Calculated properties

HSE06 on r²SCAN+rVV10 geometries run on tetragonal (P42/nmc) Hf0.5Zr0.5O2 with Ba on 3.12% of the cation sites and compensating vacancies on 1.56% of the O sites, clamped to the polar phase's (111) plane at +3% biaxial strain, in its own lowest orientation, one quasi-random Zr16Hf15BaO63 cell (remark: the same calculation in r2SCAN+rVV10 missed its lab check; the tetragonal cell is distorted, and is tetragonal only on average) finished: film energy relative to the polar orthorhombic phase (Pca2_1) film = 27.1 meV per formula unit
r²SCAN run on amorphous In-Ga-O with In:Ga = 3:1, O atom (bonded to 3 In at 2.07 to 2.12 Å), undefected host, quenched structure no. 6 (remark: such values missed their lab check; a learned potential made the glass) finished: C_Q (e²qQ/h) of ¹⁷O = 4.28 MHz, quadrupole asymmetry parameter η = 0.42
GGA-PBEsol run on an SnS-type monolayer of SiSe, relaxed from a polar start (remark: not checked against measurements; another form is lower than the polar one) finished: lattice period along the armchair axis = 3.993 angstrom, lattice parameter in the zigzag direction = 3.815 angstrom, thickness t between the top and bottom planes of atoms = 2.54 angstrom, off-center displacement of the metal ions along the armchair axis = 0.286 angstrom
rev-vdW-DF2 run on reaction Ru(C6H6)(chd)* → Ru(cyclo[CH2CHCHCHCHCH])(C6H6)* + H* on Ru(10-15) precovered with 1.2 chd per nm², 1.69 nm² cell, chd: 1,3-cyclohexadiene (remark: this method missed its lab check on clean surfaces' barriers; DFT didn't follow the whole path; the clean surface's value is doubtful) finished: transition-state destabilisation relative to the clean surface, both energies referenced to the gas (positive = less stable) = 0.75 eV
r²SCAN on r²SCAN+rVV10 geometries run on hydroxylated monoclinic HfO2(-111), with 2.3 terminal OH and 2.3 bridging OH per nm², C atom (in CH3Cl2Si; bonded to 3 H and Si) of reacted SiMeCl3 (split into CH3Cl2Si (on Hf and O) and Cl (on Hf)), coverage 0.76 per nm² (remark: other products may be lower) finished: ground-state QTAIM charge of C = -0.72 e, net Bader charge of the core-ionized carbon atom, core-hole charge included = -1.44 e, change in adsorbate Bader electron population from the ground state to the core-hole state (overestimates electron transfer) = 0.15
r²SCAN run on Ti substituting for W at the coincidence interface of tetragonal WSi2(110) with Ti-terminated TiN(111), solute substitution for W at a distance of 3.4 Å from the interface plane, one solute per 0.71 nm², 4:9 surface-cell coincidence, 0.2° rotation, strain on TiN 1.2% and 0.4% (remark: not checked against measurements; an idealized interface, with no sites tried inside the TiN) finished: solute segregation energy, referenced to a substitutional site in bulk WSi2 (negative values favour segregation) = 0.03 eV
HSE06 on r²SCAN geometries run on a-In–Ga–Zn–O with cation ratio In:Ga:Zn = 1:4:1, H atom (neighbours Ga at 1.58 Å (which has 3 O), Ga at 2.12 Å (4 O); nearest O at 2.67 and 2.78 Å) at interstitial H (charge -1; as H on metal; nearest metals Ga at 1.6 Å, Ga at 2.1 Å, In at 3.1 Å, Ga at 3.3 Å and Ga at 3.4 Å) (remark: such values missed their lab check, which had only other elements; a learned potential made the glass; usually not the lowest form at this charge; includes a lasting rearrangement of the glass) finished: ²H quadrupolar coupling constant (C_Q) = 0.073 MHz, quadrupole asymmetry parameter η = 0.16
r²SCAN+rVV10 run on hydroxylated α-Al2O3(1-102), with 4.1 terminal OH and 4.1 bridging OH per nm², after adsorbing 3.3 HCl per nm², surface unit cell of 1.22 nm² (remark: the starting surface has a lower form) finished: valence band maximum of the slab's upper half relative to vacuum = -6.93 eV, local LUMO energy in the slab's upper half (vacuum level as zero) = -1.47 eV
r²SCAN ΔSCF run on c-BAs, bismuth on the boron site (Bi_{B}), charge +2, atom: Bi with 4 As at 2.51 Å, part of the defect (remark: such values missed their lab check, which had only other elements; one k-point can split like atoms by about 0.3 eV; the frozen core may make Bi's shifts too large) finished: Bi 4f core-level shift with respect to Bi_B in the 0 charge state = 1.89 eV, initial-state contribution to the Bi 4f core-level shift relative to substitutional Bi on the B site in charge state 0 = 1.79 eV, Bi 4f XPS shift due to final-state effects (referenced to bismuth substituting for boron in the 0 charge state) = 0.10 eV
rev-vdW-DF2//r²SCAN+rVV10 run on surface-fluorinated monoclinic HfO2(-111) (F coverage: 18.3 atoms/nm²), reaction Hf* + TMEDA(g) → Hf(TMEDA)* (TMEDA = tetramethylethylenediamine) at a top Hf atom (originally bonded to 6 F; already out on the surface, 6.3 Å from its lattice site), 1.31 nm² cell of a rebuilt version of the surface (remark: not checked against measurements; the surface has many rebuilt forms, and lower ones may exist; the surface is metastable, as it has a lower form) finished: reaction energy of ligand uptake = -2.40 eV
one-shot HSE06 on r²SCAN+rVV10 orbitals and geometries run on freestanding (110)-oriented rutile TiO2 (P42/mnm) film 6 cation layers thick, 2×1 cell, bare, doped with 2 N for O and 1 O vacancy per 38 Å² cell, dopants in the middle layers (remark: not checked against measurements) finished: energy of solution of nitrogen from NH3, releasing H2O = 2.672 eV per N
HSE06 run on cubic diamond (C), substitutional gold (Au_{C}), net magnetization 2 μB (q = -1), 1 μB (q = -2) (remark: such barriers missed their lab check, and real ones can be far lower) finished: electron capture barrier from Marcus theory (initial charge state -1) = 0.52 eV